First-principles data

A neutral Sn_i center in ordered Si0.5Ge0.25Sn0.25 (R3m) (52-atom supercell) was studied in r2SCAN, where its density of states within about 0.4 eV of the Fermi energy equals 0.102 states/eV per atom.
A Ga_Si center (site 1 of 3) in NbSiC2 (P3m1) (sublattice concentration 1/9) was studied in r2SCAN, where its density of states within about 0.4 eV of the Fermi energy equals 0.324 states/eV per atom.
Within PBE, a Pt_Cu center in Al3CuCo (P3m1) (sublattice concentration 1/6) is found to have a density of states within about 0.4 eV of the Fermi energy of 0.336 states/eV per atom.
Within LDA, a neutral In_Li center in LiInO (P4/mmm) (24-atom supercell) is found to have a density of states within about 0.4 eV of the Fermi energy of 0.148 states/eV per atom.
BiAu2 (Fd-3m) was studied in r2SCAN (remark: doubtful), where its density of states within about 0.4 eV of the Fermi energy equals 0.217 states/eV per atom.
Within r2SCAN, Sn2CuAu (P-6m2) (remark: doubtful) is found to have a density of states within about 0.4 eV of the Fermi energy of 0.299 states/eV per atom.
Sn7Zr10 (P-31m) was studied in PBEsol, where its density of states within about 0.4 eV of the Fermi energy equals 0.659 states/eV per atom.
A Pd_Pt center in PtMg2Li (R-3m) (25% Pd doping, +2% biaxial strain in the (111) plane) was studied in LDA+SOC, where its density of states within about 0.4 eV of the Fermi energy equals 0.366 states/eV per atom.